Calculated properties

## β-Si3N4(0001) (NH2: 6.0 nm⁻², NH: 6.0 nm⁻²), etch step (*N)2(*NH)GeF + HF(g) → (*N)2GeF2···*NH2 (HF adding across the Ge-N back bond (to *NH); Ge in place of the reacting Si atom), periodic slab with a lateral area of 1.50 nm²
r²SCAN+rVV10 results
remark: charges from the smooth valence density
atoms-in-molecules charge on the reacting germanium atom in the transition structure: 2.29 e
atoms-in-molecules charge on the reacting nitrogen atom in the transition structure: -1.71 e
atoms-in-molecules charge on the reacting fluorine atom in the transition structure: -0.81 e
atoms-in-molecules charge on the reacting hydrogen atom in the transition structure: 0.58 e